Task: estimate the r2SCAN + spin-orbit coupling result for RbYO2 (space group R-3m).
Answer: valence-band spin-splitting energy 0.00 meV, linear-in-k valence-band spin-splitting parameter 0.00 eV Å, conduction-band spin splitting Δc 0.00 meV and conduction-band spin-splitting constant α 0.00 eV Å